the (001) BaSe3 surface (Cmcm, orthorhombic) (11.7 Å thin film) was studied in vdW-DF3-opt1 (remark: doubtful: it includes the strain energy of another functional's geometry), where its specific surface energy equals 0.3 J/m2.
Within DFT (r2SCAN), the (110) NbTa2ZrN4 surface (P4mm, tetragonal) (11.0 Å thin film) is found to have a specific surface energy of 1.3 J/m2.
Within DFT (PBEsol), InRh2P (Pmmn, orthorhombic) is found to have a θD from elastic constants of 366.1 K.
A neutral V_Sn center in SnCuTi2 (P4/mmm, tetragonal) (simulation box of 32 atoms) was studied in DFT (r2SCAN), where its mean density of states in a window of roughly ±0.4 eV centred on EF equals 1.027 states/eV per atom.
Within DFT (r2SCAN), CoIrNiW (Ama2, orthorhombic) (remark: doubtful) is found to have a polycrystalline shear modulus in the Voigt-Reuss-Hill approximation of 130.2 GPa, a VRH Young's modulus of 340.0 GPa, a highest Γ-point phonon frequency of the simulation cell of 259.6 cm-1, a Poisson's ratio (Voigt–Reuss–Hill average) of 0.305, a vL (polycrystal) of 5.378 km s⁻¹ and a transverse elastic wave velocity in the polycrystal of 2.848 km s⁻¹.
ZnMgCdO3 (Cmc21, orthorhombic) was studied in DFT (r2SCAN), where its directional harmonic mean hole mass ⟨1/mh*⟩⁻¹ equals 0.852 mₑ.
Within AM05, Ga5NbSe9 (P1, triclinic) (middle dopant pair) is found to have a calculated energy gap between occupied and unoccupied states of 0.096 eV.
A neutral V_Zr center (13-fold site) in ZrSc3O (Cm, monoclinic) (simulation box of 30 atoms) was studied in DFT (r2SCAN), where its mean density of states in a window of roughly ±0.4 eV centred on EF equals 1.012 states/eV per atom.
A neutral V_Zn center (site 1 of 8) in ordered ZnS0.125Se0.875 (P3m1, trigonal) (simulation box of 48 atoms) was studied in r2SCAN+D3(BJ)-ATM (remark: doubtful: the moment doesn't fit the electron count, so bands are partly filled on this k-mesh), where its cell spin magnetic moment equals 0.717 Bohr magnetons and its largest atomic spin magnetic moment equals 0.097 Bohr magnetons.
Within r2SCAN+rVV10, Pb substituting for In (12-fold site) in LaFeIn5 (P4/mmm) (1 in 20) (remark: not the ground state) is found to have a mean density of states in a window of roughly ±0.4 eV centred on EF of 0.534 states/eV per atom, a spin polarisation near the Fermi level of -18.91 %, a cell spin magnetic moment of 8.394 Bohr magnetons and a largest atomic spin magnetic moment of 2.507 Bohr magnetons.
The (001) surface of PdAu2Al6 (Immm) (19.0 Å film) was studied in DFT (r2SCAN), where its electron work function equals 4.6 eV.
Ru2SnHfBa4O12 (R-3m, rhombohedral) was studied in DFT (r2SCAN), where its calculated band gap equals 0.0 eV.